Computed values

Compound; Case; Theory; Remark; Base-10 logarithm of the rate constant for desorption of the intact molecule in s⁻¹ at 350 °C; Base-10 logarithm of the rate constant for desorption of the intact molecule in s⁻¹ at 450 °C
SiO₂ (amorphous, 4.1 OH/nm²) with the adsorbate from O-H* + Ru(PhEt)(Et-chd) → O-Ru(PhEt)(Et-chd·H)*; H2 adsorbed, surface cell area 1.45 nm²; transition-state theory on HSE06-D3(BJ)//r2SCAN+rVV10; "not checked against measurements; one patch of a glass that a learned potential made; the precursor's own reaction is doubtful; the slab has a lower form"; 13.1; 13.1